With SevenNet-l3i5 (machine-learned potential), we obtain for Li4RhO4 in I4/m a heat of formation of -1.5 eV atom⁻¹.
With BEEF-vdW, we obtain for ordered Ga0.25Al0.75P0.5As0.5 in C2, monoclinic a heat of formation of -0.5 eV atom⁻¹.
Calculations on BaBi4Br2O6 in I4/mmm, tetragonal with BEEF-vdW yield a heat of formation of -1.5 eV atom⁻¹.
Calculations on C6H12Cl2HgN4O3 in P-1, triclinic with r²SCAN+D3(BJ) (remark: doubtful: the cell isn't fully relaxed) yield a heat of formation of -0.5 eV atom⁻¹.
With DFT (LDA), we obtain for Au3Mg4Pb in R-3m, rhombohedral (remark: doubtful: it includes the strain energy of another functional's geometry) a heat of formation of -0.5 eV atom⁻¹.
With r²SCAN-L, we obtain for MoRu3Ti4 in P4/mmm, tetragonal a heat of formation of -0.6 eV atom⁻¹.
Calculations on ZrI2 in R-3 with OFR2 (remark: doubtful: it includes the strain energy of another functional's geometry) yield a heat of formation of -1.1 eV atom⁻¹. Measurements on ZrI2 (phase not stated) find a formation enthalpy of -259 kJ/mol, or -0.895 eV/atom (298 K).
With hybrid DFT (HSE06), we obtain for VSiC2 in R3m (remark: doubtful: it includes the strain energy of another functional's geometry) a heat of formation of 0.0 eV atom⁻¹.
With DFT (PBEsol), we obtain for As2CaMgRb2 in P-4m2, tetragonal a heat of formation of -0.7 eV atom⁻¹.
With MS-PBEl, we obtain for Al4As3InN2 in I-4m2, tetragonal a heat of formation of -0.4 eV atom⁻¹.
With MS-PBEl, we obtain for C4H4Cl2 in P-1 (remark: doubtful: it includes the strain energy of another functional's geometry) a heat of formation of 0.0 eV atom⁻¹.
Calculations on CdNiY2 in P2_1/m, monoclinic with DFT (PBEsol) yield a heat of formation of -0.3 eV atom⁻¹.
With PET-OMat-S (machine-learned potential), we obtain for Co3Mn4Ni in Amm2, orthorhombic a heat of formation of 0.0 eV atom⁻¹.
With MS-PBEl, we obtain for As2BaLaPd2 in P-3m1, trigonal a heat of formation of -1.2 eV atom⁻¹.
With WC, we obtain for Cs2F6LiRh in P-3m1, trigonal (remark: doubtful: it includes the strain energy of another functional's geometry) a heat of formation of -2.4 eV atom⁻¹.
Calculations on Ag4ScTi in P4/mmm, tetragonal with SOGGA yield a heat of formation of -0.2 eV atom⁻¹.
Calculations on S8Ta9 in P1, triclinic with DFT (PBEsol) yield a heat of formation of -0.8 eV atom⁻¹.
With DFT (LDA), we obtain for Pb3SeTe4Zn2 in R3m, rhombohedral (remark: doubtful: it includes the strain energy of another functional's geometry) a heat of formation of -0.3 eV atom⁻¹.
Calculations on ordered In0.8Al0.2As0.8Sb0.2 in Imm2, orthorhombic with DFT (PBEsol) yield a heat of formation of -0.2 eV atom⁻¹.
With hybrid DFT (HSE06), we obtain for SSe5SiSn2 in P3m1, trigonal (remark: doubtful: it includes the strain energy of another functional's geometry) a heat of formation of -0.3 eV atom⁻¹.
Calculations on CaCs2F6Mn in P4/mmm, tetragonal with PBE+U yield a heat of formation of -3.4 eV atom⁻¹.
With DFT (PBEsol), we obtain for As2In3Sb in P-3m1, trigonal a heat of formation of 0.0 eV atom⁻¹.
Calculations on IrLu6SeTe in P-62c, hexagonal with PET-MAD-S 1.6 (machine-learned potential) yield a heat of formation of -0.9 eV atom⁻¹.
With DFT (PBEsol), we obtain for FeGe2SeTe2 in C2/m, monoclinic a heat of formation of 0.0 eV atom⁻¹.
With PET-OMat-S (machine-learned potential), we obtain for NiPtSi2Zr2 in R3m, rhombohedral a heat of formation of -0.9 eV atom⁻¹.
With DFT (LDA), we obtain for Ga2Lu6N in Fm-3m, cubic (remark: doubtful: it includes the strain energy of another functional's geometry) a heat of formation of -0.7 eV atom⁻¹.
With PET-OMAD-S+D3(BJ) (machine-learned potential), we obtain for ordered Ga0.5Al0.5Sb in Pmm2, orthorhombic a heat of formation of 0.0 eV atom⁻¹.
Calculations on Mn4Se3S in P-43m with SevenNet-0 (machine-learned potential) (remark: not the ground state) yield a heat of formation of -0.4 eV atom⁻¹.
Calculations on AgCo4Ni3 in P3m1, trigonal with DFT (r2SCAN) yield a heat of formation of 0.1 eV atom⁻¹.
Calculations on La2RhPt3Pb4 in P-4m2 with PET-OMAD-S (machine-learned potential) yield a heat of formation of -0.5 eV atom⁻¹.
Calculations on ordered Hg0.4Zn0.6S0.2Te0.8 in R3m, rhombohedral with DFT (LDA) (remark: doubtful: it includes the strain energy of another functional's geometry) yield a heat of formation of -0.2 eV atom⁻¹.
With DFT (r2SCAN), we obtain for Hg5STe5Zn in P3m1, trigonal a heat of formation of -0.2 eV atom⁻¹.